| Formula | Space group | System | Method | Result |
|---|---|---|---|---|
| BaCu3O4 | Cmmm, #65 | uniaxial [001] strain of +0.75% | r²SCAN | longest Ba bond length in the first coordination shell 2.815 angstrom; mean strain normal to the load axis -0.066 % |
| Sc5In2N7 | C2/m, #12 | C2/m atomic arrangement with 33% mixed pairs | vdW-DF-cx | energy measured from that of the C2/m ordering with an unlike-pair fraction of 38% 2.956 meV per atom |
| PdNiSi2 | P4mm, #99 | - | r²SCAN | ΔEf -0.39 eV per atom |
| CrPSiO | Pmc21, #26 | 90-degree spiral spin configuration | AM05 | DOS near EF (about ±0.4 eV) 0.404 states/eV per atom; largest local magnetic moment (spin contribution) 3.142 Bohr magnetons; E − E(FM start) -78.17 meV per Cr atom |
| Pb2Zr3O8 | C2/m, #12 | - | PBEsol | effective mass of electrons 1.28 m_0 |
| Pt4NiHg | P4/mmm, #123 | - | HSEsol | net magnetization 0.31 μB/atom |
| In3Sc2N5 | C2/m | +1% uniaxial strain along [001] | AK13 | effective mass of electrons 0.22 m_0 |
| Ba2IrScO6 | P4/mmm | P4/mmm order with 67% unlike pairs | HSE06 | net magnetization 0.20 μB/atom |